Computed values

When the entrance-channel complex of Si(CH3)3(OCH3)(g) + SiF(OH)(OSiH3)2(g) → Si(CH3)3(OSiF(OSiH3)2)(g) + CH3OH(g) (singlet; second reactant: a molecular model of a silanol beside a fluoride; surface modeled: silica) is calculated with ωB97X-D3(BJ), the entropy minus the summed entropies of the isolated reactants, all at 1 bar and 298 K is -186.5 J/(mol K) and the Hirshfeld partial charge summed over the first reactant's atoms is 0.12 e.
When the product complex of the gas-phase ligand exchange SiHCl3 + Al(N(CH3)2)3 → SiHCl2N(CH3)2 + Al(N(CH3)2)2Cl (singlet) is calculated with ωB97X-D3(BJ), the entropy minus the summed entropies of the isolated reactants, all at 1 bar and 298 K is -206.6 J/(mol K), the r(Si–N) for the extra bond linking the two reactants is 2.05 Å, the Si-N Mayer bond order (extra bond between the reactants) is 0.60 and the Hirshfeld partial charge summed over the first reactant's atoms is -0.29 e.
When the reactant-side complex (gas-phase oxidative addition, CoCl2 + NH3 → CoH(NH2)Cl2) (S = 3/2) is calculated with ωB97X-D3(BJ), the entropy minus the summed entropies of the isolated reactants, all at 1 bar and 298 K is -108.9 J/(mol K), the Hirshfeld partial charge summed over the first reactant's atoms is -0.30 e and the net spin population (α − β) on the first reactant moiety is 2.93.
We ran ωB97X-D3(BJ) on the reactant complex of the gas-phase ligand exchange WCl5 + SiH3N(CH3)2 → W(N(CH3)2)Cl4 + SiH3Cl (doublet) and found that its entropy minus the summed entropies of the isolated reactants, all at 1 bar and 298 K is -193.9 J/(mol K), its Hirshfeld partial charge summed over the first reactant's atoms is -0.16 e and its net spin population (α − β) on the first reactant moiety is 0.98.